First-principles data

monoclinic ordered Hf<sub>0.25</sub>Zr<sub>0.75</sub>O<sub>2</sub> (space group #6), biaxial ε<sub>∥</sub> = -2.4%, (001) plane | DFT (LDA) (remark: doubtful) | electron effective mass m* 3.12 m₀